Computed values

| Crystal | Symmetry | Case | Functional | Remark | Result |
|---|---|---|---|---|---|
| a free-standing (111) film of 5 cation layers cut from cubic (Fm-3m) ZrO2 | - | bare, held to its symmetry | r2SCAN on r2SCAN+rVV10 geometries | not checked against measurements; keeps its phase only while its symmetry is held | surface energy (mean of both faces) 1.0 J/m2; energy relative to the bulk monoclinic (P21/c) phase 457.0 meV per cation; magnitude of the difference between its faces' vacuum levels 0.00 eV |
| a free-standing (001) film of 12 cation layers cut from polar orthorhombic (Pca21) HfO2 | - | polar axis c, with 1 × (OH⁻ added on the positive face and H⁺ added on the negative face) per 26 Å² cell | r2SCAN on r2SCAN+rVV10 geometries | not checked against measurements | surface energy (mean of both faces, relative to the crystal and free H2O at 0 K) 1.4 J/m2; energy relative to the bulk monoclinic (P21/c) phase and free H2O at 0 K 249.5 meV per cation; energy of the crystal that it was cut from relative to the bulk monoclinic (P21/c) phase 61.7 meV per cation |
| unsupported (011) nanosheet comprising 8 cationic layers of orthorhombic Pca21-Hf$_{0.5}$Zr$_{0.5}$O$_{2}$ | - | polar along c, Hf and Zr ordered in alternate layers, positive face with 3 adsorbed H$_{2}$O minus 1 H⁺, negative face with 3 adsorbed H$_{2}$O plus 1 H⁺, all per 37 Å² | PBEsol on r2SCAN+rVV10 geometries | not checked against measurements | surface energy (mean of both faces, relative to the crystal and free H2O at 0 K) -0.2 J/m2; energy relative to the bulk monoclinic (P21/c) phase and free H2O at 0 K -0.1 meV per cation; energy of the crystal that it was cut from relative to the bulk monoclinic (P21/c) phase 55.2 meV per cation |
| (0001) slab in vacuum with 4 cation layers cleaved from bulk wurtzite GaN (space group P6_3mc) | - | 2×2 cell, with 1 × (N³⁻ added on the positive face and N³⁻ taken off on the negative face) per 35 Å² cell | r2SCAN on r2SCAN+rVV10 geometries | not checked against measurements; unsure, as the film's gap is nearly or fully closed in r2SCAN+rVV10 | surface energy (mean of both faces) 2.8 J/m2; energy relative to the bulk wurtzite (P63mc) phase 764.5 meV per cation; vacuum level at the polarization's positive face minus that at its negative face -0.76 eV |
| a free-standing (001) film of 6 cation layers cut from β (C2/m) Ga2O3 | - | indexed on a 12.2 × 3.0 × 5.8 Å cell, 2×1 cell, with 2 × (O replaced by NH) on each face per 37 Å² cell | r2SCAN+rVV10 | not checked against measurements | surface energy (mean of both faces, relative to the crystal and free NH3 and H2O at 0 K) 2.1 J/m2; energy relative to the bulk β (C2/m) phase and free NH3 and H2O at 0 K 407.8 meV per cation; energy change from the bare film (per O replaced by NH, taking up NH3 and giving off H2O, negative if favorable) 0.273 eV |
| a free-standing (001) film of 8 cation layers cut from θ (C2/m) Al2O3 | - | indexed on a 11.8 × 2.9 × 5.6 Å cell, bare | r2SCAN on r2SCAN+rVV10 geometries | not checked against measurements | surface energy (mean of both faces) 2.1 J/m2; energy relative to the bulk α (corundum, R-3c) phase 332.0 meV per cation; energy of the crystal that it was cut from relative to the bulk α (corundum, R-3c) phase 54.6 meV per cation; magnitude of the difference between its faces' vacuum levels 0.00 eV |
| RuAl | Pm-3m | (210) surface, outer planes as cut: Al/Ru/Al/Ru at depths of 0.0/0.7/1.3/2.0 Å | optB88-vdW//rev-vdW-DF2 | not checked against measurements | surface energy (at mid-range chemical potentials) 2.2 J/m2 |
| cubic Rh (rhodium) | Fm$\bar{3}$m, cubic | (11 -1 1) surface, unreconstructed (100) vicinal | RPBE on rescaled PBEsol geometries | not checked against measurements | surface energy 2.2 J/m2 |
| free-standing (100)-oriented anatase TiO$_{2}$ film (I41/amd, 8 cation layers thick) | - | 2×1 lateral supercell (A = 72 Å²), top and bottom surfaces each carrying 10 H$_{2}$O | LDA on r2SCAN+rVV10 geometries | the same calculation in r2SCAN+rVV10 missed its lab check | surface energy (mean of both faces, relative to the crystal and free H2O at 0 K) -1.6 J/m2; energy change from the bare film (per H2O taken up, negative if favorable) -1.131 eV |
| tetragonal Mo$_{5}$Si$_{3}$ (pentamolybdenum trisilicide) | I4/mcm, tetragonal | (101) facet, outer planes as cut: Si/Mo/Mo/Si at depths of 0.0/0.4/1.1/1.5 Å, axes: 9.7 × 9.7 × 4.9 Å | r2SCAN+rVV10//rev-vdW-DF2 | not checked against measurements | surface energy (at mid-range chemical potentials) 2.8 J/m2 |
| unsupported 5-cation-layer slab model of the rutile (P42/mnm) SnO$_{2}$ (100) surface | - | clean slab | PBEsol on r2SCAN+rVV10 geometries | not checked against measurements | surface energy (mean of both faces) 1.3 J/m2; energy relative to the bulk rutile (P42/mnm) phase 481.7 meV per cation; magnitude of the difference between its faces' vacuum levels 0.00 eV |
| trigonal Ni$_{2}$Al$_{3}$ | P$\bar{3}$m1, trigonal | (11$\bar{2}$1) facet, outer planes as cut: Ni/Al/Al/Ni at depths of 0.0/0.4/0.9/1.3 Å, axes: 4.0 × 4.0 × 4.9 Å | r2SCAN+rVV10//rev-vdW-DF2 | not checked against measurements | surface energy (at mid-range chemical potentials) 2.6 J/m2 |